Computed values

o-hafnia in Pca2_1, W_Hf center, charge +1, spin 1/2, about C1 symmetry, nucleus: O with 1 W at 2.01 Å and 3 Hf at 2.15 to 2.36 Å, 2.01 Å from the atom with the most spin by DD-PBE0 on HSE06 geometries (remark: the electron may be partly the host's own) => ¹⁷O hyperfine coupling (Axx + Ayy + Azz)/3 1.92 MHz, uniaxial hyperfine constant b of the oxygen-17 nucleus (A∥ = a + 2b) -4.19 MHz, ¹⁷O quadrupole coupling constant -2.82 MHz, integrated spin magnetization in the atom's Voronoi volume 0.025 electrons